Simulation summary

transition-state theory on r²SCAN+rVV10 gives the reaction MoH(C5H5)2* + H2 → MoH2(C5H5)2* + H* (with that H on an atom that held the fragment) on amorphous SiO2 with 4.1 OH per nm², carrying the product of O-H* + MoCp2H2 → O-MoH(C5H5)2* + H2 (1.45 nm² cell, gas at 10 Pa) (remark: not checked against measurements; an approximate top, which may be no true saddle; one patch of a glass that a learned potential made; the precursor's own reaction is doubtful; the slab has a lower form) an activation energy for reaction out of the adsorbed state from the Arrhenius equation at 250 °C of 1.22 eV, a log10(A / s⁻¹) for the reaction from the adsorbed state at 250 °C of 11.6, a log10 k_fwd (k_fwd in s⁻¹, adsorbed reactant) at 250 °C of -0.1 and a lg(rf / s⁻¹) per site, reverse reaction excluded, T = 250 °C of -7.6.